Computed values

## KCuH3 [I4/mcm, tetragonal], -1.5% biaxial strain in the (001) plane
PET-OMAD-S (machine-learned potential) results
energy relative to the unstrained cell: 0.845 meV/atom
mean in-plane stress, positive in tension: -0.759 GPa

## GeSi2C2Sn [P3m1], +3.6% biaxial strain in the (0001) plane
PET-MAD-S 1.6 (machine-learned potential) results
energy relative to the unstrained cell: 27.25 meV/atom
mean in-plane stress, positive in tension: 7.473 GPa

## o-hafnium(IV) oxide [Pca2_1, orthorhombic], -1% biaxial strain in the (001) plane
SevenNet-0 (machine-learned potential) results
energy relative to the unstrained cell: 3.092 meV/atom
mean in-plane stress, positive in tension: -4.462 GPa

## PdPt2Ni [Pmmm, orthorhombic], -2.4% uniaxial strain along [010]
LDA results
remark: doubtful
energy relative to the unstrained cell: 3.070 meV/atom
uniaxial stress, positive in tension: -2.846 GPa

## MnCoNi6 [P4/mmm], -1% uniaxial strain along [001]
MEAM (force field) results
energy relative to the unstrained cell: 0.476 meV/atom
uniaxial stress, positive in tension: -1.383 GPa

## SnSiO4 [Cmmm], +2.4% biaxial strain in the (001) plane, other dimensions held
r²SCAN+D3(BJ) results
energy relative to the unstrained cell: 17.65 meV/atom
mean in-plane stress, positive in tension: 12.04 GPa

## Pb4HfZrSn2O12 [Amm2], +0.5% biaxial strain in the (100) plane
PET-OMAD-S (machine-learned potential) results
energy relative to the unstrained cell: 0.562 meV/atom
mean in-plane stress, positive in tension: 1.278 GPa

## LiPt7 [Fm-3m, cubic], +0.8% uniaxial strain along [110]
PET-OMat-S (machine-learned potential) results
energy relative to the unstrained cell: 0.549 meV/atom
uniaxial stress, positive in tension: 1.419 GPa